First-principles data

Compound  Symmetry  Case  Theory  Remark  Electron effective mass [m_e]  experimental value
anti-La2O3-type Mg3N2  -  -3% biaxial strain in the (11-20) plane  optB88-vdW  -  0.19  -
ZnBi2S4  P-3m1  -  PBEsol+D3(BJ)  -  0.76  -
scheelite-type ZrSiO4  -  +0.75% biaxial strain in the (110) plane  DFT (r2SCAN)  doubtful  3.88  -
Cd5BeTe6  P3m1  -  DFT-LDA  -  0.07  -
alpha-cristobalite GeO2  P4_12_12  -  r²SCAN-L  -  0.45  -
AsF4  P1  -  rev-vdW-DF2  -  1.58  -
Au2HPSe4  P1  -  DFT (r2SCAN)  doubtful  0.99  -
La2Hf2O5Se2  I4/mmm  +1.5% biaxial strain in the (001) plane, other dimensions held  DFT (r2SCAN)  -  0.65  -
VNbCu2O6  R3  -4.5% uniaxial strain along [0001], other dimensions held  EV93  doubtful  2.98  -
AlAgGeO4  I-4  I-4 order with 33% unlike pairs  DFT (PBEsol)  -  0.61  -
FeC4O4  Ibam  on the lattice of RuC4O4  r²SCAN+rVV10  doubtful  8.58  -
SrO  Pm-3m  -  rSCAN  -  0.51  SrO (Fm-3m): electron mass 0.77 m_e (polaron, Hall mobility)
YF3  P6_3/mmc  -  DFT (r2SCAN)  -  2.38  -
LiKSO4  I-4  -  TASK  -  0.70  -
CS2  P4_2/mnm  -  r²SCAN+D3(BJ)  doubtful  1.51  -
chalcopyrite MgSiP2  -  +1% uniaxial strain along [100], other dimensions held  DFT (r2SCAN)  -  0.35  -